Ag(111) on Sr-ended SrHfO3(010) (orthorhombic perovskite structure) / r2SCAN+rVV10 with HSE06 band edges / n-type Schottky barrier 3.13 eV
substitutional Te on Ge or Si sites at the Si/Si0.75Ge0.25(001) heterointerface, 1.66×10¹⁴ per cm² / HSE06 (remark: the alloy is an ordered stand-in) / energy to transfer the dopant from the Si0.75Ge0.25 interior to the interface -0.07 eV / E(impurity at interface) − E(impurity in bulk Si) -0.01 eV / E(solute in Si) − E(solute in Si0.75Ge0.25) -0.06 eV
Si channel with a Ge0.7B0.3O1.85 dielectric / dielectric-dependent PBE0 (remark: a learned potential made the glass; this method failed its lab check) / calculated band-gap energy of the gate insulator 7.677 eV
Pt(001) deposited on HfSiO4(101) (zircon type) / r2SCAN+rVV10 with HSE06 band edges / n-type Schottky barrier 4.29 eV